Simulation summary

- 1T-HfS2 (P-3m1), sheet, 5 layers: LDA computed direct band gap 1.737 eV